compound & space group & theory & remark & calculated energy gap [eV] & expt. \\
\hline
Pd6Zn2B & Fm-3m & DFT (r2SCAN) & - & 0.00 & - \\
Tl$_{3}$BS$_{3}$ & P2$_{1}$/m, No. 11 & hybrid DFT (HSE06) & - & 1.50 & - \\
MoBaF$_{7}$ & P2$_{1}$/c, No. 14 & r2SCAN+U & - & 1.82 & - \\
RbInTe2 & I4/mcm & hybrid DFT (HSE06) & - & 1.94 & - \\
ScHBr2 & Immm & hybrid DFT (HSE06) & - & 3.42 & - \\
roquesite (copper indium sulfide) & - & r2SCAN+rVV10 & - & 0.36 & band gap = 1.5 eV (tetragonal, direct) \\
BiRbSe$_{2}$ & R$\bar{3}$m, No. 166 & hybrid DFT (HSE06) & - & 1.71 & - \\
SrLa3MgAlO8 & Amm2 & hybrid DFT (HSE06) & - & 4.17 & - \\
Ca3MgSi2O8 & P21/c & hybrid DFT (HSE06) & - & 6.81 & - \\
BaBePO$_{4}$F & Cc, No. 9 & an optimally tuned hybrid with spin-orbit coupling & - & 10.14 & - \\
K2NaAs & P63/mmc & hybrid DFT (HSE06) & - & 0.80 & - \\
Bi$_{2}$Ra$_{3}$O$_{6}$ & I4/mmm, No. 139 & hybrid DFT (HSE06) & - & 1.29 & - \\
Ca2PbSnTe4 & R-3m & hybrid DFT (HSE06) & - & 1.74 & - \\
zircon (ZrSiO$_{4}$) & - & DFT (r2SCAN) & - & 5.24 & band gap = 6.5 eV (body-centred tetragonal, approximate experimental value) \\
GeSb4Se7 & P-3m1 & vdW-DF-cx & - & 0.00 & - \\
C6H12PN3 & R3m & hybrid DFT (HSE06) & - & 5.11 & - \\
HoTeO$_{3}$Cl & Pnma, No. 62 & hybrid DFT (HSE06) & 4f levels left out & 5.16 & - \\
WIn$_{2}$Ba$_{3}$O$_{9}$ & P$\bar{3}$m1, No. 164 & hybrid DFT (HSE06) & - & 3.84 & - \\
Ag$_{2}$Sr$_{5}$O$_{8}$ & I4/mmm, No. 139 & hybrid DFT (HSE06) & - & 2.32 & - \\
BaPtF$_{6}$ (barium hexafluoroplatinate) & R$\bar{3}$, No. 148 & an optimally tuned hybrid with spin-orbit coupling & - & 7.17 & - \\
In$_{2}$CaP$_{2}$ & P6$_{3}$/mmc, No. 194 & hybrid DFT (HSE06) & - & 1.16 & - \\
Mg$_{3}$Si$_{2}$O$_{9}$H$_{4}$ & P31m, No. 157 & hybrid DFT (HSE06) & - & 6.28 & - \\
augelite Al$_{2}$PO$_{7}$H$_{3}$ & - & DFT (r2SCAN) & - & 6.19 & - \\
Ag3PO4 & P-3m1 & an optimally tuned hybrid with spin-orbit coupling & - & 2.50 & - \\
As$_{2}$TeSe$_{2}$ & Pmn2$_{1}$, No. 31 & hybrid DFT (HSE06) & - & 2.18 & As2TeSe2 (amorphous): optical gap = 1.0 eV (298 K, glass; edge at 15% transmission, 0.178 cm thick (absorption about 8 cm-1), optical transmission) \\
ScSbTe$_{3}$ & Pnma, No. 62 & hybrid DFT (HSE06) & - & 1.15 & - \\
Ni$_{5}$LaP$_{3}$ & Cmcm, No. 63 & DFT (r2SCAN) & - & 0.00 & - \\
Ag$_{8}$Ir & I4/mmm, No. 139 & DFT (r2SCAN) & - & 0.00 & - \\
Cu2Cr3TiS8 & R-3m & DFT (r2SCAN) & - & 0.00 & - \\
Heusler ScCu2In & Fm-3m & hybrid DFT (HSE06) & - & 0.00 & - \\
MgSO$_{4}$·H$_{2}$O & C2/c, No. 15 & hybrid DFT (HSE06) & - & 7.77 & - \\
Zn$_{4}$O$_{3}$S & I$\bar{4}$2m, No. 121 & GW (G₀W₀@HSE06) & - & 3.09 & - \\